Calculated properties

monoclinic La2Pt6Si (space group C2/m, No. 12) / r2SCAN / density of states at the Fermi level with spin-orbit coupling 0.36 per eV per atom / E_coh (SOC) 5.84 eV/atom
RhZn (space group C2/m) / r2SCAN / n(Rh 4d) per atom summed over filled states 8.6 / DOS-weighted average of E − EF over occupied Rh 4d states -2.45 eV / n(Zn 3d) per atom summed over filled states 10 / DOS-weighted average of E − EF over occupied Zn 3d states -7.19 eV
tetragonal Sc2FeCuC (space group P4/mmm, No. 123) / r2SCAN / DOS at EF 0.35 per eV per atom
Ho3CuGeS7 (space group P63) / r2SCAN shifted to the HSE06 gap / RI at 589 nm (polarization ⊥ c) 2.78 / refractive index n in the crystallographic c direction at λ = 589 nm 2.71